Q: What does Boltzmann equation in r²SCAN, with Zn's mass set to 200.6 give for Cu2S3SeSiZn in Cm, no. 8 (temperature: 300, mass of: Zn, mass: 200.6)?
A: The share of the lattice thermal conductivity that is tunnelling between modes at 300 K by the Boltzmann equation in r2SCAN, with one element's mass changed is 1.67 %, the share of the heat-carrying phonons' scattering that is by four-phonon collisions at 300 K by the Boltzmann equation in r2SCAN, with one element's mass changed is 11.5 %, the free path beyond which half of the heat is carried at 300 K by the Boltzmann equation in r2SCAN, with one element's mass changed is 217.7 nm, the lattice thermal conductivity along a at 300 K by the Boltzmann equation in r2SCAN, with one element's mass changed is 6.28 W/(m K), the lattice thermal conductivity along b at 300 K by the Boltzmann equation in r2SCAN, with one element's mass changed is 5.88 W/(m K) and the lattice thermal conductivity along c at 300 K by the Boltzmann equation in r2SCAN, with one element's mass changed is 5.19 W/(m K).